DFT results

formula; system; theory; remark; result
single NH3 molecule on free-standing monolayer hexagonal BN with a four-ring, pyrene-like nanopore of 16 missing atoms, rimmed by 10 atoms each with one H; relaxed defect asymmetric between its two sides, one designated the upper; rev-vdW-DF2 on r2SCAN+rVV10 geometries; "r2SCAN+rVV10 missed its lab check on the few such cases measured; partly strain, at r2SCAN+rVV10's lattice constant; only a gas that has settled in a well meets a barrier"; relative energy of the membrane-crossing TS (free gas + sheet = 0) -0.27 eV
one H2 molecule on free-standing monolayer 1H-WS2 with a vacancy of one W and three of its S neighbours (cut from the upper face); -; HSE06-D3(BJ) on r2SCAN+rVV10 geometries; "r2SCAN+rVV10 missed its lab check on the few such cases measured; the defect has reconstructed, with an atom moved to another site; one such state, which may not be the lowest"; E(dissociated, chemisorbed) − E(free gas + sheet) -0.37 eV